Calculations on Cd2Sn2STe3 [Pmmm] with PET-OMAD-S (machine-learned potential) yield a K_0 of 50 GPa.
With rMS-RPBEl, we obtain for Li4Zn3 [R-3m] (started as R-3m) (remark: doubtful: it includes the strain energy of another functional's geometry) a heat of formation of -0.13 eV atom⁻¹.